{"compound": "B1 MgO", "system": "(N_O–Ti_Mg) defect complex, charge -1, spin 1, about C2 symmetry, nucleus: O with 5 Mg at 2.05 to 2.11 Å and 1 Ti at 2.20 Å, 2.2 Å from the atom with the most spin", "method": "hybrid DFT (HSE06)", "principal ¹⁷O hyperfine value (smallest in size) [MHz]": 1.76, "principal ¹⁷O hyperfine value (middle in size) [MHz]": 2.55, "principal ¹⁷O hyperfine value (largest in size) [MHz]": -2.61, "core-polarization part of the isotropic ¹⁷O hyperfine coupling [MHz]": 0.55}
{"compound": "third transition state in the aqueous cleavage of the Si-O bond of Si(C6H5)(OH)2-OSiH3 (a cluster model of a low-k film or a silane's monolayer) by water (helped by H3PO4)", "system": "3 further explicit waters, etchant at 1 mol/L, associative path; at this point: Si-O breaks and H transfer", "method": "ωB97M-V/SMD//B3LYP-D4", "Si-O Wiberg bond order (bond to the leaving group)": 0.38, "intrinsic atomic orbital charge on the central Si [e]": 1.76, "intrinsic atomic orbital charge on the leaving O [e]": -0.92}
{"compound": "I abstraction from adsorbed SiIN(C(CH3)(NCH3))(CH3), giving SiN(C(CH3)(NCH3))(CH3)* and I*, on Ni/Si-terminated NiSi(010) (axes b < a < c)", "method": "RPBE//rev-vdW-DF2", "activation barrier from the adsorbed reactant [eV]": 0.19}
{"compound": "reaction Ru(cymene)(chd)* → Ru(cyclo[C(CH(CH2)(CH3))CHCHC(CH3)CHCH])(chd)* + H* on Ru(10-15) precovered with 11.8 H per nm²", "system": "1.69 nm² cell, chd: 1,3-cyclohexadiene, cymene: p-cymene", "method": "harmonic transition-state theory on rev-vdW-DF2", "remark": "this method missed its lab check on clean surfaces' barriers; the barrier may be far too high, as the path may not begin at the reactant's lowest pose; may be too fast, as any rise to the separated fragments isn't counted", "log10 of the reaction probability per collision from the gas (300 °C, if the layer doesn't block it)": 0.0}
{"compound": "rutile TiO2 with 1 La for Ti and 1 Sb for Ti in 16 formula units", "system": "lowest arrangement found, stress-free, space group P1, the ideal rutile cell's axes a ≤ b", "method": "PBEsol on r2SCAN+rVV10 geometries", "remark": "this method missed its lab check; the rutile cell is partly reconstructed; the rutile cell can't hold a distortion that may lower it", "optical permittivity along a": 6.64, "optical permittivity along b": 6.68, "optical permittivity along c": 7.67}
{"compound": "amorphous oxide with a metal composition of In:Ga:Zn = 1:4:1", "system": "102 O atoms, defect-free, quenched sample 7", "method": "DFT (r2SCAN)", "remark": "such values missed their lab check; a learned potential made the glass", "mean size of the quadrupole coupling C_Q of ¹⁷O (over all) [MHz]": 4.30, "mean size of the quadrupole coupling C_Q of ¹⁷O (over the 3 bonded to 2 metals) [MHz]": 5.57, "mean size of the quadrupole coupling C_Q of ¹⁷O (over the 67 bonded to 3 metals) [MHz]": 5.06, "mean size of the quadrupole coupling C_Q of ¹⁷O (over the 32 bonded to 4 metals) [MHz]": 2.59}
{"compound": "4H-SiC", "system": "(Mg_Si–N_C) defect complex, 4H polytype, charge +1, spin 1, on the hexagonal site of C and the quasi-cubic site of Si, about Cs symmetry, nucleus: C with 4 Si at 1.88 to 1.90 Å, 2.9 Å from the atom with the most spin, mean of 2 alike", "method": "PBEsol on HSE06 geometries", "isotropic ¹³C hyperfine coupling a [MHz]": 3.40, "axial ¹³C hyperfine coupling b (A∥ = a + 2b) [MHz]": 2.85, "net spin on the atom (in its Voronoi cell) [electrons]": 0.058}
{"compound": "hydrogen-covered AlN(0001)", "system": "neutral Sb atom on N's site, H on three top atoms in four, 1.00 nm² cell", "method": "r2SCAN+rVV10", "mean length of the Sb atom's bonds to the host (in the sixth atomic layer) [Å]": 2.48}
{"compound": "ferroelectric t-KNbO3(001) (P4mm) between (001)-oriented rhodium plates with no voltage across them", "system": "16 cation planes thick, ending in NbO2 below and KO above, fcc Rh strained to fit the film, abrupt single-domain model, polarized toward the top interface, planes counted from the interface that the polarization points away from", "method": "r2SCAN+rVV10", "remark": "not checked against measurements", "density of states at the Fermi level in cation plane 13 [per eV per cation]": 0.0040, "density of states at the Fermi level in cation plane 14 [per eV per cation]": 0.00035, "density of states at the Fermi level in cation plane 15 [per eV per cation]": 0.058, "density of states at the Fermi level in cation plane 16 [per eV per cation]": 0.045}
{"compound": "bare zinc-blende ZnS(110)", "system": "etch step HF(g) → F (on 1 Zn) + H (on 1 S), with the surface's Zn-S parted (HF splitting its H-F bond, starting over Zn and S), 1.22 nm² cell", "method": "HSE06-D3(BJ)//r2SCAN+rVV10", "remark": "not checked against measurements", "activation barrier (from the adsorbed state) [eV]": 0.99, "transition-state energy (relative to the separated reactants) [eV]": 0.44}
{"compound": "Si3H8* → SiH3SiH2SiH2* + H* step on Si-terminated Mo3Si(110) at a CO precoverage of 3.0 nm⁻²", "system": "1.35 nm² cell", "method": "r2SCAN+rVV10//rev-vdW-DF2", "remark": "the same calculation in rev-vdW-DF2 missed its lab check on clean surfaces' barriers; it may split as it lands", "activation barrier from the adsorbed reactant [eV]": 0.25}
{"compound": "α-Ga2O3 (R-3c) with Ta on 1.56% of the Ga sites (6.5×10²⁰ cm⁻³)", "system": "periodic array of neutral dopants, at the undoped r2SCAN lattice, site symmetry 1, no spin-orbit coupling", "method": "TASK on r2SCAN geometries", "remark": "the same calculation in HSE06 missed its lab check; another form is close in energy, and other methods may prefer it; dopant states pin the Fermi level, so the carrier count is an estimate", "optical effective mass (undoped host with as many electrons in rigid bands) [m_e]": 0.378, "unscreened plasma energy (undoped host with as many electrons in rigid bands) [eV]": 1.42}
{"compound": "GaF3(01-12) with an extra GaF3 formula unit", "system": "reaction Ga* + F* + SiBr4(g) → GaBr* + SiFBr3(g) at the added Ga atom (originally bonded to 6 F), 2.01 nm² cell", "method": "r2SCAN+rVV10", "remark": "not checked against measurements", "reaction energy of the ligand's uptake [eV]": -0.98}
{"compound": "Si3N4 on Si(111)", "system": "N atom (bonded to 1 H at 1.01 Å and 2 Si at 1.68 to 1.72 Å; 3.2 Å from the defect's centre; 5.0 Å into the amorphous Si3N4 from the other interface) at an N vacancy (charge +1; 4.2 Å into the amorphous Si3N4 from the interface) in a stack", "method": "PBEsol ΔSCF on HSE06 geometries", "remark": "atoms' shifts narrowly missed their lab check; one small model of the interface; atoms move off their sites", "core-level N 1s binding-energy shift (relative to the same atom without the defect) [eV]": -1.50, "initial-state part of the N 1s shift (relative to the same atom without the defect) [eV]": -1.64, "final-state (screening) part of the N 1s shift (relative to the same atom without the defect) [eV]": 0.14}
{"compound": "α-quartz SiO2", "space_group": "P3_221, trigonal", "system": "(Ge_Si–Cu_i) defect complex, charge 0, spin 1/2, about C1 symmetry, nucleus: O with 1 Si at 1.61 Å, 1 Cu at 1.93 Å and 1 Ge at 2.09 Å, 1.93 Å from the atom with the most spin", "method": "hybrid DFT (HSE06)", "remark": "this charge is never the stable one", "principal ¹⁷O hyperfine value (smallest in size) [MHz]": -147, "principal ¹⁷O hyperfine value (middle in size) [MHz]": -148, "principal ¹⁷O hyperfine value (largest in size) [MHz]": -241, "core-polarization part of the isotropic ¹⁷O hyperfine coupling [MHz]": 24.5}
{"compound": "amorphous oxide with a metal composition of In:Ga:Zn = 3:2:1", "system": "O atom (neighbours Zn at 1.94 Å (which has 4 O), In at 2.09 Å (5 O), In at 2.10 Å (5 O)), defect-free, quenched sample 2, 1 eV broadening, energy scale calibrated to ZnO's measured peak", "method": "r2SCAN with half a core hole", "remark": "not checked against measurements; a learned potential made the glass", "peak cross-section of the O K-edge absorption (1st of 4 peaks) [Mb]": 1.02, "peak cross-section of the O K-edge absorption (2nd of 4 peaks) [Mb]": 0.81, "peak cross-section of the O K-edge absorption (3rd of 4 peaks) [Mb]": 0.71, "peak cross-section of the O K-edge absorption (4th of 4 peaks) [Mb]": 0.43}
{"compound": "a-LaAlO3", "system": "one Kr atom, at one cell's lowest site, centred 2.32 Å from the nearest atom of the undisturbed glass, closest contact Kr to O 2.80 Å, at rest", "method": "r2SCAN+rVV10", "remark": "a learned potential made the glass; the energy may include a settling of the glass", "harmonic wavenumber of the guest with the glass held still (highest mode) [cm-1]": 160, "harmonic wavenumber of the guest with the glass held still (2nd highest mode) [cm-1]": 100, "harmonic wavenumber of the guest with the glass held still (3rd highest mode) [cm-1]": 90}
{"compound": "LaF3(0001) surface", "system": "ligand transfer F* + AlCl3 → Cl* + AlFCl2, which hands Cl to a top La atom (originally bonded to 9 F), 1.33 nm² cell", "method": "rev-vdW-DF2//r2SCAN+rVV10", "remark": "r2SCAN+rVV10 missed its lab check on barriers; a higher saddle may lie on the way; a lower path may exist", "activation barrier (from the adsorbed state) [eV]": 0.88, "transition-state energy (relative to the separated reactants) [eV]": -1.10, "reverse barrier (from the adsorbed products) [eV]": 1.43, "overall barrier (largest rise from any state to a later one, desorption included) [eV]": 2.18}
{"compound": "hydroxylated monoclinic HfO2(-111) with terminal and bridging OH densities of 2.3 and 2.3 nm⁻² respectively", "system": "band of the bend of OH bonded to two Hf (the lower in wavenumber of 2 such; 3 modes per cell) at the reacting site before the step O-H* + TaCl5 → O-TaCl4* + HCl, 1.3 nm² cell", "method": "DFT-PBEsol", "remark": "not checked against measurements; rough, from few k-points", "infrared intensity (per cell, summed over both in-plane directions) [km/mol]": 400}
{"compound": "rhombohedral Al2O3", "space_group": "R-3c, rhombohedral", "system": "(01-12) cleavage with Ca replacing Al atoms at the fracture plane, corundum-type structure, 2.05 Ca per nm² or 1 per 2 primitive cells of the plane, neutral cell, cut between atomic planes 1.35 Å apart, with O outermost on both sides, with Ca in the crystal before cleaving", "method": "DFT (r2SCAN)", "Bader charge of Ca [e]": 1.52, "shortest Ca-O distance [Å]": 2.082, "magnetic moment of Ca [μB]": 0.01, "expansion normal to the sheet [Å]": 0.18}
{"compound": "Zn diffusion along the Σ11 (113)[1-10] symmetric tilt grain boundary in fcc Rh", "method": "DFT (r2SCAN)", "remark": "this method missed its lab check", "energy of the substitutional Zn above the most stable state of Zn there [eV]": 0.00, "energy of the pair of substitutional Zn and a vacancy on Rh sites above the most stable state of Zn there [eV]": 1.41}
{"compound": "cubic La2O3", "space_group": "Ia-3, cubic", "system": "N_i defect", "method": "DFT (r2SCAN)", "remark": "the spin is unsure; a lower state may be missing", "local moment on the N atom (charge 0, in its PAW sphere) [μB]": 0.43}
{"compound": "a-In-Ga-O (cation ratio In:Ga = 1:2)", "system": "In atom (bonded to 4 O; to 5 O without the defect; 2.53 Å from the defect) at an O vacancy (charge 0; the missing O was bonded to 2 In and 1 Ga; nearest metals In at 1.8 Å, Ga at 1.8 Å, In at 2.5 Å, Ga at 3.6 Å and Ga at 3.6 Å)", "method": "HSE06 on r2SCAN geometries", "remark": "such values missed their lab check, which had only other elements; a learned potential made the glass", "quadrupole coupling C_Q of ¹¹⁵In [MHz]": -360}
{"compound": "the gas-phase reaction Mo(MeCp)(CO)(NO) + C6H5OH → MoH(OC6H5)(MeCp)(CO)(NO)", "system": "second reactant: a molecular model of a phenolic hydroxyl; surface modeled: an oxidised carbon mask, or a resist", "method": "r2SCAN-D4//ωB97X-D3(BJ)", "remark": "not checked against measurements", "activation enthalpy at 298 K (from separated reactants, singlet path) [kJ/mol]": -41.9}